{"formula": "AgZn", "sg": "No. 123", "case": "started as Cmmm", "xc": "GGA-PBE", "calculated bandgap [eV]": 0.00, "experimental value": "AgZn (phase not stated): band gap 0 eV (metallic, no gap)"}
{"formula": "Pb2HfTiO6", "sg": "No. 87", "case": "-0.8% biaxial strain in the (001) plane", "xc": "GGA-PBEsol", "calculated bandgap [eV]": 2.11}
{"formula": "CdZn3S2Se2", "sg": "No. 156", "xc": "GW (G0W0@PBE)", "calculated bandgap [eV]": 1.50}
{"formula": "R8 Si", "sg": "R-3", "case": "-0.5% biaxial strain in the (0001) plane", "xc": "SCC-DFTB (tight binding)", "calculated bandgap [eV]": 0.65, "experimental value": "unstrained Si (phase not stated): band gap 1.17 eV (indirect, X valley)"}
{"formula": "In2AuCl3", "sg": "No. 164", "case": "at 1.5 GPa", "xc": "GGA-PBE", "calculated bandgap [eV]": 1.07}
{"formula": "Ba3SrO2I4", "sg": "No. 8", "case": "-2.4% uniaxial strain along [010]", "xc": "HSE06@PBE", "calculated bandgap [eV]": 4.39}
{"formula": "SbTaN2O", "sg": "Fmmm", "xc": "LDA", "calculated bandgap [eV]": 0.30}
{"formula": "GdCo5", "sg": "P6/mmm", "xc": "r²SCAN+rVV10", "remark": "not the ground state", "calculated bandgap [eV]": 0.00}